Pt(CH3)3Cp adsorbed on Si-terminated PtSi(011) (axes b < a < c) precovered with 3.8 N(CH3)2 per nm², 1.58 nm² cell by RPBE//rev-vdW-DF2 (remark: the same calculation in rev-vdW-DF2 missed its lab check on clean surfaces) => formation energy (against Pt(CH3)3Cp(g)) 0.37 eV
Zr(CH3C(CH2)CH3)CpCl2 adsorbed on Al-terminated D023-ZrAl3(110) by optB88-vdW//rev-vdW-DF2 (remark: the same calculation in rev-vdW-DF2 missed its lab check; a bond is so stretched that an adsorbate may be little more than its pieces; some starts fell apart, so it may be short-lived) => formation energy (against Zr(s), CH4(g), HCl(g) and H2(g)) 3.13 eV
CH₃CH₂CH₂C_ads on rhodium (100) by optB88-vdW//rev-vdW-DF2 (remark: the same calculation in rev-vdW-DF2 missed its lab check) => formation energy (against CH4(g) and H2(g)) 1.87 eV
NH₂NH on Ru(0001) + 3.1 Me-amd/nm² precoverage, 1.59 nm² cell, Me-amd: N,N'-dimethylacetamidinate by rev-vdW-DF2 (remark: this method missed its lab check on clean surfaces) => formation energy (against NH3(g) and H2(g)) 0.94 eV
CCHCHCHCHC* on N-precovered Ir(111), 3.9 N nm⁻², 1.03 nm² cell by optB88-vdW//rev-vdW-DF2 (remark: the same calculation in rev-vdW-DF2 missed its lab check on clean surfaces; the layer rearranges into a higher form than its reference, and a lower one may exist) => formation energy (against CH4(g) and H2(g)) 6.51 eV, change in adsorption energy from the clean surface (positive if weaker) 0.98 eV
an N vacancy near the interface of SiO2 on the polar faces of Al0.25Ga0.75N, 3.2 Å into the Al0.25Ga0.75N from interface 2, the N face, (000-1), of Al0.25Ga0.75N against SiO2, at a site bonded to 2 Al + 2 Ga, Fermi level at the VBM of Al0.25Ga0.75N, against N2 molecules by HISS (remark: one site in one model; includes a wider rearrangement of the stack; not checked against measurements) => formation energy (charge +3) -2.63 eV, formation energy (charge +2) -1.00 eV
CH2C(C)C(C)CH2 adsorbed on Al/Ru-terminated RuAl(110) by RPBE//rev-vdW-DF2 (remark: the same calculation in rev-vdW-DF2 missed its lab check) => formation energy (against CH4(g) and H2(g)) 8.40 eV
Zn_Al near the a-Al₂O₃/a-InGa₃Zn₂O₈ interface, 1.3 Å into the amorphous Al2O3 from interface 2, at a site bonded to 4 O, Fermi level at the VBM of amorphous InGa3Zn2O8, against hcp Zn and fcc Al by DFT-r2SCAN (remark: one site in one model; not checked against measurements) => formation energy (charge -1) 6.30 eV
CH₂OH on acac-precovered Mo(110) (2.3 acac/nm²), 1.75 nm² cell, acac: acetylacetonate by r2SCAN+rVV10//rev-vdW-DF2 (remark: the same calculation in rev-vdW-DF2 missed its lab check on clean surfaces; the layer has a lower arrangement that the search missed) => formation energy (against CH4(g), H2O(g) and H2(g)) 0.72 eV
Ge_Ga near the a-Al₂O₃/a-InGaZnO₄ interface, 0.2 Å into the amorphous InGaZnO4 from interface 2, at a site bonded to 5 O, Fermi level at the VBM of amorphous InGaZnO4, against Ge and α-Ga by HISS (remark: one site in one model; a hybrid's energy for a metal is a doubtful reference; not checked against measurements) => formation energy (charge +1) -2.27 eV
atomic Rh adsorbed on Al/Rh-terminated RhAl(110) precovered with 11.9 Al per nm², 1.01 nm² cell by RPBE//rev-vdW-DF2 (remark: the same calculation in rev-vdW-DF2 missed its lab check on clean surfaces) => formation energy (against Rh(s)) -2.31 eV, change in adsorption energy from the clean surface (positive if weaker) -3.07 eV
interstitial O in non-crystalline In-Ga oxide of metal ratio In:Ga = 3:1, at a site where it rests at charge 0 as a peroxide ion, with O bonded to Ga at 2.07 Å, In at 2.25 Å, In at 2.61 Å, and O bonded to In at 2.05 Å, In at 2.19 Å, Fermi level at the conduction band minimum, against ½O2 by DFT-r2SCAN (remark: a learned potential made the glass; not checked against measurements, and a related check on crystals missed; one site in one model; includes a lasting rearrangement of the glass) => formation energy (charge -2) -0.13 eV
Ge vacancy near the GeO₂/Ge(001) interface, 3.5 Å into the Ge from interface 1, at a site bonded to 4 Ge, Fermi level at the VBM of Ge, against Ge by DFT-r2SCAN (remark: one site in one model; not checked against measurements) => formation energy (charge -3) 3.44 eV
interstitial O₂ in a-InGaZnO with In:Ga:Zn = 1:4:1, at a site beside a void where it rests at charge 0 as a triplet O2 molecule, with O bonded to no metal, and O bonded to In at 2.50 Å, Fermi level at the conduction band minimum, against O2 gas by DD-PBE0 (remark: a learned potential made the glass; not checked against measurements, and a related check on crystals missed; without dispersion; one site in one model) => formation energy (charge 0) 1.45 eV, formation energy (charge -1) -0.05 eV, formation energy (charge -2) -1.37 eV
Ni(CH2CHCH2)Cp adsorbed on Ni/Si-terminated NiSi(111) precovered with 2.6 Si per nm², 1.16 nm² cell by RPBE//rev-vdW-DF2 (remark: the same calculation in rev-vdW-DF2 missed its lab check on clean surfaces) => formation energy (against Ni(CH2CHCH2)Cp(g)) -0.50 eV
Sc on Hf's site near the interface of monoclinic HfO2(001) on amorphous SiO2, 1.1 Å into the monoclinic HfO2 from interface 2, at a site bonded to 7 O, Fermi level at the VBM of monoclinic HfO2, against hcp Sc and hcp Hf by HISS (remark: one site in one model; a hybrid's energy for a metal is a doubtful reference; not checked against measurements) => formation energy (charge +1) 1.05 eV, formation energy (charge 0) 2.93 eV, formation energy (charge -1) 4.65 eV
atomic Si adsorbed on Si-terminated tetragonal WSi2(112) precovered with 12.9 O per nm², 1.24 nm² cell by rev-vdW-DF2 (remark: this method missed its lab check on clean surfaces; the surface itself rearranges; the layer rearranges into a higher form than its reference, and a lower one may exist; may include a further rebuilding of the surface) => formation energy (against SiH4(g) and H2(g)) 0.79 eV, change in adsorption energy from the clean surface (positive if weaker) 0.95 eV
SiCl₃* on Si-terminated TaSi₂(10-12) precovered with 7.9 Si*/nm², 1.53 nm² cell by rev-vdW-DF2 (remark: this method missed its lab check on clean surfaces) => formation energy (against HCl(g), SiH4(g) and H2(g)) -2.99 eV, change in adsorption energy from the clean surface (positive if weaker) 0.31 eV
an interstitial N2 molecule in amorphous In-Ga-Zn oxide (In:Ga:Zn = 1:1:2), at a site beside a void where it rests at charge 0 as an N2 molecule, with N bonded to no metal, and N bonded to no metal, Fermi level at the conduction band minimum, against N2 gas by DFT-HSE06 (remark: a learned potential made the glass; not checked against measurements; without dispersion; one site in one model) => formation energy (charge 0) 0.97 eV
single O vacancy in the near-interface region of an amorphous Al₂O₃/(-201)-oriented β-Ga₂O₃ structure, 3.3 Å into the β-Ga2O3 from interface 1, at a site bonded to 3 Ga, Fermi level at the VBM of β-Ga2O3, against O2 molecules by DFT-HSE06 (remark: one site in one model; not checked against measurements) => formation energy (charge +2) -1.41 eV, formation energy (charge +1) 1.85 eV, formation energy (charge 0) 4.71 eV
Hf(CH3O)(MeCp)2(CH3)(NH) adsorbed on Hf/N-terminated HfN(100) by r2SCAN+rVV10//rev-vdW-DF2 (remark: the same calculation in rev-vdW-DF2 missed its lab check; some starts fell apart, so it may be short-lived) => formation energy (against Hf(s), CH4(g), H2O(g), NH3(g) and H2(g)) 9.36 eV
CCCHC(CF)O adsorbed on Al/Cu-terminated θ-CuAl2(101) by r2SCAN+rVV10//rev-vdW-DF2 (remark: the same calculation in rev-vdW-DF2 missed its lab check) => formation energy (against CH4(g), H2O(g), HF(g) and H2(g)) 8.71 eV
interstitial O in non-crystalline Ga-Zn oxide of metal ratio Ga:Zn = 5:1, at a site where it rests at charge 0 as a peroxide ion, with O bonded to Ga at 1.90 Å, Ga at 2.23 Å, Zn at 2.36 Å, and O bonded to Ga at 1.96 Å, Ga at 2.08 Å, Fermi level at the conduction band minimum, against ½O2 by DD-PBE0 (remark: a learned potential made the glass; not checked against measurements, and a related check on crystals missed; one site in one model; a lower form exists) => formation energy (charge -2) -3.53 eV
O vacancy near the SiO₂/Si(001) interface (model 3), 0.4 Å into the amorphous SiO2 from interface 1, at a site bonded to 2 Si, Fermi level at the VBM of Si, against O2 molecules by HISS (remark: one site in one model; not checked against measurements) => formation energy (charge +2) 7.25 eV, formation energy (charge +1) 7.63 eV, formation energy (charge 0) 5.27 eV